Calculated properties

The O_i^{0} defect in SrRuIrO6 [P312, No. 149] (27-site supercell) was studied in DFT (r2SCAN) (remark: doubtful), where its cell spin magnetic moment equals 3 Bohr magnetons and its maximum local spin moment equals 1.484 Bohr magnetons.
The v_Al^{0} defect (site 2 of 4) in ordered Sc0.25Ga0.125Al0.625N [Cm, No. 8] (64-site supercell) was studied in mBEEF, where its cell spin magnetic moment equals 3.001 Bohr magnetons and its maximum local spin moment equals 0.544 Bohr magnetons.
The Se_Li defect in Li2O [Fm-3m, No. 225] (1 out of 16) was studied in DFT (PBEsol), where its cell spin magnetic moment equals 0.906 Bohr magnetons and its maximum local spin moment equals 0.219 Bohr magnetons.
The S_Te defect (site 4 of 4) in Mo3VSe4Te4 [P3m1, No. 156] (doped with 25% sulfur) was studied in DFT (LDA) (remark: doubtful: the moment doesn't fit the electron count, so bands are partly filled on this k-mesh), where its cell spin magnetic moment equals 0.766 Bohr magnetons and its maximum local spin moment equals 0.667 Bohr magnetons.
Within BEEF-vdW, Se substituting for O in Sr4NiO6 [R-3c] (8.33% Se) (remark: doubtful: the moment doesn't fit the electron count, so bands are partly filled on this k-mesh) is found to have a cell spin magnetic moment of 0.665 Bohr magnetons and a maximum local spin moment of 0.265 Bohr magnetons.
Within SOGGA, a neutral Nb vacancy in La3NbO7 [Cmcm] (44-atom cell) is found to have a cell spin magnetic moment of 4.998 Bohr magnetons and a maximum local spin moment of 0.647 Bohr magnetons.
Within TM, Sb substituting for Si in SrSiO3 [Pna21] (1 in 8) is found to have a cell spin magnetic moment of 1 Bohr magnetons and a maximum local spin moment of 0.243 Bohr magnetons.
Within r2SCAN-L, the Pb_Sb defect (9-fold site) in CaCo6Sb4 [P-6m2, No. 187] (1 out of 12) (remark: doubtful) is found to have a cell spin magnetic moment of 8.489 Bohr magnetons and a maximum local spin moment of 0.577 Bohr magnetons.
Within DFT (r2SCAN), Cu substituting for Al (site 2 of 2) in SrAl4O7 [C2/c] (1 in 16) is found to have a cell spin magnetic moment of 2 Bohr magnetons and a maximum local spin moment of 0.986 Bohr magnetons.
The v_Zn^{0} defect (site 2 of 4) in ordered Cd0.5Zn0.5S0.5Se0.5 [R3m, No. 160] (48-site supercell) was studied in DFT (LDA) (remark: doubtful: the moment doesn't fit the electron count, so bands are partly filled on this k-mesh), where its cell spin magnetic moment equals 0.758 Bohr magnetons and its maximum local spin moment equals 0.296 Bohr magnetons.
The Fe_Hf defect in 1T-HfS2 (1 out of 9) was studied in r2SCAN+rVV10 (remark: doubtful), where its cell spin magnetic moment equals 4.005 Bohr magnetons and its maximum local spin moment equals 3.513 Bohr magnetons.
Ni substituting for Cu (site 3 of 3) in Cu3Ga3Se2Te4 [C2] (16.7% Ni) was studied in DFT (LDA), where its cell spin magnetic moment equals 1 Bohr magnetons and its maximum local spin moment equals 0.687 Bohr magnetons.
Within TPSS, the Mn_Ta defect in M-type LuTaO4 (1 out of 4) is found to have a cell spin magnetic moment of 2 Bohr magnetons and a maximum local spin moment of 1.647 Bohr magnetons.
The U_Na^{0} defect in Na2UF6 [P321, No. 150] (27-site supercell) was studied in r2SCAN-L, where its cell spin magnetic moment equals 11 Bohr magnetons and its maximum local spin moment equals 2.706 Bohr magnetons.
The v_O^{0} defect (3-fold site) in CuSO3 [C2/m, No. 12] (30-site supercell) was studied in SCAN+rVV10, where its cell spin magnetic moment equals 0.001 Bohr magnetons and its maximum local spin moment equals 0.613 Bohr magnetons.
Br substituting for Te in stannite Cu2ZnSiTe4 [I-42m] (1 in 16) was studied in r2SCAN+D4, where its cell spin magnetic moment equals 1 Bohr magnetons and its maximum local spin moment equals 0.304 Bohr magnetons.
Within MS1, the I_Br defect (site 1 of 4) in MoBr3 [Pmmn, No. 59] (1 out of 24) is found to have a cell spin magnetic moment of 0.000 Bohr magnetons and a maximum local spin moment of 2.127 Bohr magnetons.
A neutral Rb vacancy in Rb2CdCl2Br2 [I4/mmm] (35-atom cell) was studied in DFT (PBEsol), where its cell spin magnetic moment equals 0.998 Bohr magnetons and its maximum local spin moment equals 0.117 Bohr magnetons.
Fe substituting for Zn (next to 4 Se) in HgZn2Se2Te [P3m1] (1 in 8) was studied in DFT (r2SCAN) (remark: doubtful: the run may have ended in a false, metastable or unconverged electronic or spin state), where its cell spin magnetic moment equals 4.098 Bohr magnetons.
Within DFT (LDA), the v_Te^{0} defect (site 5 of 6) in ordered W0.25Mo0.75S0.5Te1.5 [Cm, No. 8] (24-site supercell) (remark: doubtful) is found to have a cell spin magnetic moment of 0.186 Bohr magnetons and a maximum local spin moment of 0.070 Bohr magnetons.
Within CAM-B3LYP, Ru substituting for Sb (site 2 of 2) in GeSb2Te4 [R3m] (1 in 8) (remark: doubtful) is found to have a cell spin magnetic moment of 0.499 Bohr magnetons and a maximum local spin moment of 0.099 Bohr magnetons.
The Bi_Si defect in chalcopyrite ZnSiP2 (1 out of 8) was studied in DFT (r2SCAN) (remark: doubtful), where its cell spin magnetic moment equals 0.108 Bohr magnetons and its maximum local spin moment equals 0.011 Bohr magnetons.
The Sb_Mo defect in Ni2Mo3O8 [P63mc, No. 186] (1 out of 6) was studied in DFT (r2SCAN) (remark: doubtful), where its cell spin magnetic moment equals 7 Bohr magnetons.
The Pb_Na defect in NaBS2 [R-3c, No. 167] (doped with 16.7% lead) was studied in LC-ωPBE, where its cell spin magnetic moment equals 1 Bohr magnetons and its maximum local spin moment equals 0.209 Bohr magnetons.